Simulation summary

Within PBE+D3(BJ), Pt₃Se₄Te₂ (P3̄m1) (P3̄m1-ordered, unlike-pair fraction 67%) is found to have an atomic volume of 21.1 Å3/atom.
Ba₂O₉SrTi₃ (Pm) was studied in PBEsol, where its atomic volume equals 12.4 Å3/atom.
Within optB88-vdW, AuCl₆Na₂Y (Fm3̄m) is found to have an atomic volume of 29.6 Å3/atom.
Within AM05, SrMgH4 (P4/mmm) is found to have an atomic volume of 12.5 Å3/atom.